Computed values

crystal; space group; theory; plasma frequency [eV]; RMS Fermi velocity [×10⁵ m/s]; figure of merit ρ0λ [×10⁻¹⁶ Ω m²]; minimum plasma frequency [eV]; ωp,max [eV]; ρ × λ (best axis) [×10⁻¹⁶ Ω m²]
ordered Hf0.5Zr0.5Cu3; R-3; DFT (r2SCAN); 3.75; 3.29; 13.2; 3.51; 4.18; 11.1
MoRhPt; I4mm; DFT (r2SCAN); 6.79; 6.05; 6.88; 4.07; 7.80; 5.24